Calculated properties

potassium thallium actinium oxide K3Tl2AcO6 (space group #12) by r²SCAN -> hole effective mass along b 2.3 m_e, hole effective mass at 5° from the c axis 3.4 m_e, hole effective mass mh* at 5° from the (100) normal 16 m_e